Simulation summary

r2SCAN meta-GGA run on Cs₃AgSi₄ (Pmmn, orthorhombic) finished: mass density = 3.60 g/cm3, energy relative to the most stable decomposition products = -19 meV per atom, atomisation energy per atom = 3.09 eV atom⁻¹
r2SCAN+rVV10 run on TlNbOCl₄ (C2, monoclinic) finished: static k value = 12
r2SCAN meta-GGA run on Co3Al2Si4 (P-3m1) finished: atomic volume = 13 Å³/atom
r2SCAN meta-GGA run on Ge₂C (P4₂/ncm, tetragonal) finished: net spin moment = 0.0 μB per atom
DFT (PBE) run on ThTc2Al3 (P6/mmm) finished: mass density = 7.80 g/cm3, energy relative to the most stable decomposition products = 38 meV per atom, atomisation energy per atom = 5.45 eV atom⁻¹, electronic DOS g(E_F) = 0.74 per eV per atom
r2SCAN meta-GGA run on Hf₆Ni₈Be₁₅ (Fm3̄m, cubic) finished: formation enthalpy = -0.4 eV atom⁻¹
r2SCAN, from the Fermi surface run on YbRu₂As₂ (I4/mmm, tetragonal) finished: ⟨ω_p⟩ = 3.42 eV
r2SCAN+rVV10 run on Ba₄P₂O (I4mm, tetragonal) finished: atomic volume = 31 Å³/atom